1. Ca2Pd4As3(001) surface (I-4m2): r2SCAN surface formation energy 0.86 J m⁻²
2. Hf2Fe3Al (R-3m): r²SCAN+DMFT at 600 K with a fixed double counting daylight transmittance of a 10 nm film of the metal from dynamical mean-field theory 18 %, paramagnetic gap from the DMFT optics calculation 0.0 eV, optical spectral weight ratio SW_DMFT/SW_band (0.5 eV cutoff) 83 %, DMFT absorption coefficient at 5000 nm 29.1 per μm, R(5000 nm) from DMFT 84 %, α_sol (flat surface, DMFT) 36.4 %